[HSE06 hybrid DFT] Ca3B2N4 (space group Pnnm, orthorhombic): calculated E_gap = 3.57 eV
[r2SCAN meta-GGA] samarium cobalt germanide (SmCo2Ge2) (space group I4/mmm, tetragonal): total magnetic moment μ_tot excluding 4f electrons = 0.00 μB per formula unit